| Crystal | Symmetry | Method | Remark | Calculated minimum direct band gap [eV] |
|---|---|---|---|---|
| rhombohedral Pm$_2$S$_3$ | No. 167 | HSE06 hybrid DFT | 4f levels left out | 3.52 |
| Hg2CdSe3 | Cc | HSE06 hybrid DFT | - | 0.37 |
| orthorhombic Zn$_2$SrO$_3$ | No. 36 | HSE06 hybrid DFT | - | 3.30 |
| tetragonal CdHg$_2$MgTe$_4$ | No. 121 | HSE06 hybrid DFT | - | 1.05 |